| Compound | Symmetry | System | Method | Remark | E_surf [J m-2] |
|---|---|---|---|---|---|
| Fe₂Ga₃ | No. 164 | (10-10) surface | r²SCAN | - | 1.4 |
| cadmium diarsenide | No. 164 | (01-11) surface | r²SCAN+D4 | - | 0.4 |
| RbTl₂Sn₂ | No. 139 | (111) surface | r²SCAN+rVV10 | - | 0.5 |
| ReNi2 | Immm | (110) surface, no spin | r²SCAN | - | 2.5 |
| RbSr2BiO5 | P21/c | (101) surface | r²SCAN+rVV10 | - | 0.8 |
| HfVB₄ | No. 191 | (11-24) surface | r²SCAN | - | 2.6 |
| YNbN₂ | No. 194 | (10-12) surface | r²SCAN | - | 1.9 |
| V₃N₂ | No. 31 | (120) surface | GGA-PBEsol | - | 2.7 |
| Zr₂N | No. 162 | (11-22) surface | r²SCAN | - | 1.9 |
| HfZr₅Si₄ | No. 83 | (100) surface | r²SCAN | - | 2.1 |
| 211 MAX phase vanadium aluminum carbide | - | (10-11) surface | r²SCAN | - | 2.5 |
| indium monosulfide | No. 58 | (110) surface | r²SCAN | perhaps lowered by a distortion | 0.5 |
| ZnBe₂Se₃ | No. 9 | (010) surface | r²SCAN | - | 0.5 |
| Ba₆BiP₃ | No. 31 | (010) surface | r²SCAN+rVV10 | - | 0.6 |
| Ga₂SbP | No. 115 | (112) surface | r²SCAN | - | 0.6 |
| Co₇Ir | No. 225 | (211) surface | r²SCAN | - | 2.6 |
| KSrNb₂O₆ | No. 123 | (201) surface | r²SCAN | - | 1.2 |
| Pt7Cu5 | Pmm2 | (031) surface | r²SCAN+rVV10 | - | 2.1 |
| zircon-type lutetium orthovanadate | No. 141 | (100) surface | r²SCAN | - | 0.7 |
| SrBi₃O₆ | No. 148 | (11-23) surface | r²SCAN | - | 0.2 |
| Ag₂MgGeO₄ | No. 82 | (112) surface | r²SCAN | - | 0.9 |
| Fe₁₄CoAl | No. 65 | (001) surface | r²SCAN | - | 2.4 |
| double perovskite Cs₂NaBiBr₆ | - | (110) surface | r²SCAN+rVV10 | - | 0.2 |
| SbAs₃Te₆ | No. 11 | (10-2) surface | r²SCAN+D4 | - | 0.2 |